We ran GGA-PBEsol on LaPdCo4 (Cmmm) and found that its lowest optical phonon at the zone centre (negative if imaginary) is 59.93 cm⁻¹.